We ran r²SCAN on a neutral arsenic antisite on the phosphorus site (site 2 of 2) in rhombohedral In7P2As5 (space group R3m, no. 160) (simulation box of 42 atoms) and found that its average outward breathing displacement of the defect's nearest neighbours is 0.060 Å and its maximum host-atom displacement is 0.062 Å.
When monoclinic Ga2AsI (space group Cm, no. 8) is calculated with PBEsol+D3(BJ), the DOS within ~0.4 eV of E_F is 0.160 states/eV per atom.
We ran GGA-PBE on a (10-10) slab of wurtzite copper(I) chloride (film thickness 13.3 Å) and found that its average nearest-neighbour interatomic distance is 2.285 Å, its slab thickness d between the centres of the outermost atoms is 11.26 Å and its min. internuclear distance is 2.260 Å.
When a neutral niobium monovacancy in rhombohedral NbSiC2 (space group R3m, no. 160) (simulation box of 28 atoms) is calculated with GGA-PBE, the average outward breathing displacement of the defect's nearest neighbours is 0.096 Å and the maximum host-atom displacement is 0.108 Å.
We ran GGA-PBE on Pt substituting for Co in RuCo3Si4 (space group R3) (1 in 12) and found that its a-axis lattice constant is 6.426 Å, its c lattice constant is 7.897 Å, its average nearest-neighbor distance at the 13-coordinate dopant site is 2.663 Å and its volumetric strain based on volume per atom is 1.747 %.
When a (110) slab of fcc nickel (film thickness 8.7 Å) is calculated with GGA-PBEsol, the magnetic moment per atom is 0.69 μB/atom.
We ran GGA-PBEsol on a (11-20) slab of rhombohedral Ga5As2Sb3 (space group R3m, no. 160) (film thickness 8.4 Å) and found that its CBM depth below vacuum is 4.02 eV.
We ran GGA-PBEsol on a (010) slab of orthorhombic TiVSi4 (space group Amm2, no. 38) (film thickness 3.5 Å) and found that its E_surf is 2.30 J/m^2.